Simulation summary

ordered MgS0.125Se0.875 [P3m1, #156] (-3% biaxial strain in the (0001) plane) was studied in PBEsol, where its hole effective mass (harmonic mean over directions) equals 0.673 m0, its strain energy equals 11.52 meV/atom and its mean in-plane stress (negative in compression) equals -2.448 GPa.
In2Ga2Al3Sb7 [R3m, #160] was studied in r2SCAN, where its hole effective mass (harmonic mean over directions) equals 0.097 m0.
Within r2SCAN+D3(BJ), C16H12N2O8PtS4 [P-1, #2] (at 8 GPa) (remark: doubtful) is found to have a hole effective mass (harmonic mean over directions) of 5.753 m0.
Tl2MnF6 [P-3m1, #164] was studied in r2SCAN, where its hole effective mass (harmonic mean over directions) equals 1.768 m0, its VRH shear modulus G equals 10.52 GPa, its Hill-averaged Young's modulus equals 28.52 GPa, its elastic stiffness constant C11 equals 55.22 GPa, its elastic stiffness constant C12 equals 33.10 GPa and its elastic stiffness constant C13 equals 22.36 GPa.
ordered GeSe0.5Te0.5 [Pmn2_1, #31] (+2.4% biaxial strain in the (010) plane, other dimensions held) was studied in r2SCAN+rVV10, where its hole effective mass (harmonic mean over directions) equals 0.333 m0, its strain energy equals 7.247 meV/atom and its mean in-plane stress (negative in compression) equals 1.869 GPa.
ordered YTa0.5Nb0.5N2O [Pm, #6] was studied in HLE16, where its hole effective mass (harmonic mean over directions) equals 1.059 m0.
Within HSE06+D3, C4H5ClN2O4 [P2_1/c, #14] (at 4.5 GPa) (remark: doubtful) is found to have a hole effective mass (harmonic mean over directions) of 4.650 m0.
Within r2SCAN, ordered Ba0.5Ca0.5Mg2P2 [Cmme, #67] is found to have a hole effective mass (harmonic mean over directions) of 0.537 m0.